Within BLYP, Sr4Cu4Sc3AlN4 in I4mm (remark: doubtful: it includes the strain energy of another functional's geometry) is found to have a ΔE_mix vs. P4/nmm SrCuAlN and P4/nmm SrCuScN of 0.164 meV per atom.
Within GGA-PBEsol, the Zn(In) defect in intermetallic HfAu₂In in Fm3̄m (substituted fraction x = 1/8) (remark: doubtful) is found to have an energy of substitution of -0.33 eV.
The neutral S(Zn) defect (site 2 of 2) in MgZn₂S₃ (magnesium zinc sulfide) in P31m (36 atoms per supercell) was studied in r²SCAN, where its average outward displacement of the defect's nearest neighbors equals 0.114 Å and its displacement d_max of the most displaced host atom equals 0.280 Å.
AlB2-type TiB₂(101̄1) surface in P6/mmm (8.1 Å thin film) was studied in GGA-PBEsol, where its mean density of states in a window of roughly ±0.2 eV centred on E_F equals 0.247 states/eV per atom.